1. K2PbSc2O6 (space group C2/m, monoclinic): r²SCAN Sc 3d orbital occupancy per atom 1.2, mean energy of the filled scandium 3d states measured from the valence band edge -1.86 eV, O 2p orbital occupancy per atom 5.0, mean energy of the filled oxygen 2p states measured from the valence band edge -1.31 eV
2. Sr6As2NS (space group P21/c, monoclinic): r2SCAN+rVV10 As 4s orbital occupancy per atom 1.8, centroid of the occupied As 4s PDOS (EF = 0) -10.58 eV, As 4p orbital occupancy per atom 4.9, centroid of the occupied As 4p PDOS (EF = 0) -2.50 eV, N 2p orbital occupancy per atom 4.9, centroid of the occupied N 2p PDOS (EF = 0) -2.24 eV
3. La3Ni2Ir7 (space group R-3m, rhombohedral): r²SCAN interband ε2 at 0.5 eV 67, interband ε2 at 0.75 eV 58, interband ε2 at 1 eV 60, interband ε2 at 1.25 eV 53, interband ε2 at 1.5 eV 46, interband ε2 at 2 eV 31
4. NiRhSn2 (space group Pmc21, orthorhombic): r²SCAN mean Bader effective charge QB of Ni -0.36 e, mean Bader effective charge QB of Rh -0.69 e, mean Bader effective charge QB of Sn 0.53 e